Computed values

Pt3Au2, (0001) film, about 12 Å thick ({111} on the underlying cubic axes) by GGA-PBEsol -> work function 6.0 eV
FrLiHgSe2 (I-4m2, #119) by GGA-PBEsol -> calculated E_g (direct) 0.753 eV
KAuCl2 (C2/m), (100) surface, 12.2 Å film by GGA-PBEsol -> VBM depth below vacuum 6.3 eV
KNi2TeSe (Cmcm, #63) by r²SCAN -> electronic DOS in a window of about ±0.4 eV centered on the Fermi energy 0.850 states/eV per atom
Ag4ZnIn2 (C2/m, #12), (100)-oriented surface, 11.9 Å film by r2SCAN+SOC (remark: doubtful) -> electronic DOS in a window of about ±0.2 eV centered on the Fermi energy 0.409 states/eV per atom
HgZn2S2Te (P3m1, #156), P on the Te site (next to 4 Zn), 1 in 8 by r²SCAN (remark: doubtful) -> net spin magnetisation per cell 0.109 μB, maximum local spin moment 0.019 μB
Li3OsO4 (C2/m), (010) surface, 7.2 Å film by r2SCAN+D3(BJ) (remark: not the ground state) -> magnetic moment per atom 0.1 μB per atom
CdO (cadmium oxide) (P63/mmc, #194), (0001)-oriented surface, 9.5 Å film by HSE -> avg. NN distance r_NN 2.227 Å, vertical distance between the film's topmost and bottommost nuclei 7.137 Å, smallest interatomic separation 2.227 Å
SrCu2B2O6 (I4/mcm, #140), Ag on the Cu site, 1 in 8 by HSEsol (remark: not the ground state; doubtful) -> calculated maximum bandgap in the neighbourhood of the Fermi energy 2.288 eV
PdZn8 (I4/mmm), neutral Zn vacancy (next to 2 Pd and 10 Zn), 27-atom cell, Zn-rich by r²SCAN -> formation energy E_f 0.3 eV
Sr3Zn2Sn4 (C2/m, #12), Sb on the Sn site (3-fold site), 1 in 12 by BEEF-vdW -> electronic DOS in a window of about ±0.4 eV centered on the Fermi energy 0.299 states/eV per atom
Sc2Au3Ag (P4mm), (110) surface, 7.4 Å film by r2SCAN+SOC -> work function 4.2 eV
Sc6N5 (C2/m, #12) by r²SCAN -> K_0 175 GPa
Sc5BiTe4 (Immm, #71), (010)-oriented surface, 8.8 Å film by DFT-LDA (remark: doubtful: it includes the strain energy of another functional's geometry) -> specific surface energy 0.6 J m⁻²
Na3TaS4 (sodium tetrathiotantalate) (I-42m, #121), (100)-oriented surface, 15.4 Å film by GGA-PBEsol -> electron affinity χ 3.6 eV
Sc2Zn3In3 (Pmmm) by r2SCAN+SOC -> electronic DOS in a window of about ±0.4 eV centered on the Fermi energy 0.449 states/eV per atom
CaAl2O4 (monocalcium aluminate) (P21/m, #11), Mo on the Ca site, 1 in 4 by HSE -> calculated maximum bandgap in the neighbourhood of the Fermi energy 3.382 eV, calculated energy gap between occupied and unoccupied states 3.382 eV, net spin magnetisation per cell 4 μB
Ta2Nb2RuCo7 (C2/m, #12), Zn on the Co site (site 3 of 4), 1 in 21 by r²SCAN (remark: doubtful) -> net spin magnetisation per cell 35.94 μB
SiTe (silicon monotelluride) (Cmc21, #36), sheet, 3 layers by rVV10 -> calculated E_g (direct) 0.211 eV
Rb3PtH5 (P4/mbm, #127), neutral H vacancy defect (6-fold site), 36-atom cell by GGA-PBEsol -> net spin magnetisation per cell 1 μB, maximum local spin moment 0.018 μB
NbVO5 (Pnma, #62), Zr on the vanadium site, 1 in 4 by r²SCAN (remark: doubtful) -> net spin magnetisation per cell 1 μB
Mg3RhAl3Si2 (P31m, #157), neutral antisite Mg on the Al sublattice, 54-atom cell by TM -> electronic DOS in a window of about ±0.4 eV centered on the Fermi energy 0.330 states/eV per atom
6R-TaS2 (R3m), Fe substituting for Ta (site 1 of 2), 1 in 8 by TM -> electronic DOS in a window of about ±0.4 eV centered on the Fermi energy 0.427 states/eV per atom
Na3LaAs2 (C2/m, #12) by PBEsol+D3(BJ) -> calculated electronic band gap 1.0 eV
In4GaBAs6 (P1, #1), neutral In vacancy defect (site 2 of 4), 36-atom cell, from the pure elements by PET-OMAD-S (machine-learned potential) -> formation energy E_f 2.3 eV
ScAgSe2 (P212121), (001) surface, 13.1 Å film by r2SCAN+SOC -> electron affinity χ 5.0 eV
FePt8 (I4/mmm) by MEAM (force field) -> K_0 277 GPa
Ti3Ru (Immm, #71), (010)-oriented surface, 13.3 Å film by HSEsol -> electronic DOS in a window of about ±0.2 eV centered on the Fermi energy 0.709 states/eV per atom
Lu2BiO2 (I4/mmm, #139), (101)-oriented surface, 3.6 Å film by r²SCAN -> specific surface energy 0.9 J m⁻²
Ti3Pt (Pm-3n) by HSE12 -> electronic DOS in a window of about ±0.4 eV centered on the Fermi energy 0.761 states/eV per atom
Y2N (R-3m), (11-20) surface, 8.7 Å film by GGA-PBEsol -> calculated electronic band gap 0.0 eV
SrBi2O6 (P63/mcm, #193), (10-11)-oriented surface, 6.6 Å film by rev-vdW-DF2 -> VBM depth below vacuum 7.0 eV